When Ca2SSe (R-3m) (uniaxially strained by +1.5% along [0001]) is calculated with MS-PBEl, the energy relative to the unstrained cell is 1.412 meV/atom and the uniaxial stress, positive in tension is 1.184 GPa.

We ran r²SCAN on BaSi6N8O (Imm2) (-3.6% biaxial (001) strain at constant perpendicular cell length) and found that its energy relative to the unstrained cell is 48.61 meV/atom and its mean in-plane stress, positive in tension is -19.13 GPa.

When SrTiSb (I4/mmm) (ε_biax = +1% in the (110) plane) is calculated with MACE-MPA-0 (machine-learned potential), the energy relative to the unstrained cell is 1.433 meV/atom and the mean in-plane stress, positive in tension is 0.801 GPa.

We ran MACE-MPA-0 (machine-learned potential) on CdPtSn2O6 (Cmmm) (uniaxially strained by +0.75% along [001]) and found that its energy relative to the unstrained cell is 0.400 meV/atom and its uniaxial stress, positive in tension is 1.295 GPa.

When TiSi4TaC6 (P3m1) (+2.4% biaxial strain in the (10-10) plane, other dimensions held) is calculated with PET-OMAD-S (machine-learned potential), the energy relative to the unstrained cell is 19.37 meV/atom and the mean in-plane stress, positive in tension is 10.69 GPa.

When Ta2PtPd (Cmmm) (ε_biax = +1.5% in the (001) plane) is calculated with PET-OMat-S (machine-learned potential), the energy relative to the unstrained cell is 11.30 meV/atom and the mean in-plane stress, positive in tension is 7.173 GPa.

When ZnO (P3m1) (ε_biax = +2.4% in the (0001) plane) is calculated with GGA-PBEsol, the energy relative to the unstrained cell is 9.729 meV/atom and the mean in-plane stress, positive in tension is 5.463 GPa.

When Ru2CoAl4 (R-3m) (uniaxially strained by -1% along [11-20]) is calculated with PET-OMat-S (machine-learned potential), the energy relative to the unstrained cell is 0.752 meV/atom and the uniaxial stress, positive in tension is -1.646 GPa.

When MgZn4Se2Te3 (R3m) (uniaxially strained by -1% along [1-100]) is calculated with r²SCAN, the energy relative to the unstrained cell is 0.537 meV/atom and the uniaxial stress, positive in tension is -0.635 GPa.

When Hf2SnS2Se4 (P3m1) (ε_biax = +3% in the (0001) plane) is calculated with optB86b-vdW, the energy relative to the unstrained cell is 17.89 meV/atom and the mean in-plane stress, positive in tension is 3.800 GPa.

When NaCl-type InTe (ε_biax = -1.2% in the (111) plane) is calculated with MACE-MPA-0 (machine-learned potential), the energy relative to the unstrained cell is 1.362 meV/atom and the mean in-plane stress, positive in tension is -0.592 GPa.

When Cd4SSe3 (R3m) (ε_biax = +2% in the (0001) plane) is calculated with r2SCAN+D3(BJ), the energy relative to the unstrained cell is 5.986 meV/atom and the mean in-plane stress, positive in tension is 1.729 GPa.

We ran r²SCAN on CuNiGe3O8 (Cm) (-2.25% biaxial (100) strain at constant perpendicular cell length) (remark: doubtful: two programs disagree under PBEsol) and found that its energy relative to the unstrained cell is 16.98 meV/atom.

We ran r2SCAN+D3(BJ)-ATM on ZrSn2S3Se3 (P3m1) (uniaxially strained by -0.75% along [11-20]) and found that its energy relative to the unstrained cell is 0.505 meV/atom and its uniaxial stress, positive in tension is -0.880 GPa.

We ran GFN1-xTB (tight binding) on 3R-WS2 (uniaxially strained by +1.2% along [1-100]) (remark: doubtful: it relaxed to a cell whose proportions differ from the given one's by over 8%) and found that its energy relative to the unstrained cell is 1.463 meV/atom and its uniaxial stress, positive in tension is 2.264 GPa.

We ran r²SCAN on OII-HfO2 (uniaxially strained by -2% along [010]) and found that its energy relative to the unstrained cell is 3.684 meV/atom and its uniaxial stress, positive in tension is -6.021 GPa.

When CsRbV2N4 (F-43m) (+2% uniaxial strain along [110], other dimensions held) is calculated with AM05, the energy relative to the unstrained cell is 3.537 meV/atom and the uniaxial stress, positive in tension is 3.303 GPa.

When wurtzite GaAs (+3% biaxial (11-20) strain at constant perpendicular cell length) is calculated with Tersoff (force field), the energy relative to the unstrained cell is 20.62 meV/atom and the mean in-plane stress, positive in tension is 4.569 GPa.

We ran GGA-PBEsol on Pb2Cd2SSe3 (Pm) (+3.6% shear, axes [001] and [010]) and found that its energy relative to the unstrained cell is 2.342 meV/atom and its shear stress is 0.846 GPa.

When NaIn2GaI4 (P2/m) (uniaxially strained by +0.75% along [001]) is calculated with r²SCAN, the energy relative to the unstrained cell is 0.094 meV/atom and the uniaxial stress, positive in tension is 0.105 GPa.

We ran r2SCAN+D3(BJ)-ATM on NbPO5 (P4/nmm) (+0.8% biaxial strain in the (100) plane) and found that its energy relative to the unstrained cell is 1.202 meV/atom and its mean in-plane stress, positive in tension is 1.961 GPa.

When GaAl3As3Sb (Cm) (-1.5% biaxial (100) strain at constant perpendicular cell length) is calculated with r²SCAN, the energy relative to the unstrained cell is 6.186 meV/atom and the mean in-plane stress, positive in tension is -2.806 GPa.

We ran MS1 on AgCd2GaTe4 (I-42m) (+1% biaxial (001) strain at constant perpendicular cell length) and found that its energy relative to the unstrained cell is 1.663 meV/atom and its mean in-plane stress, positive in tension is 0.862 GPa.

When CdZn2HgSeTe3 (Cm) (ε_biax = +2% in the (001) plane) is calculated with PET-OMAD-S+D3(BJ) (machine-learned potential), the energy relative to the unstrained cell is 3.135 meV/atom and the mean in-plane stress, positive in tension is 0.860 GPa.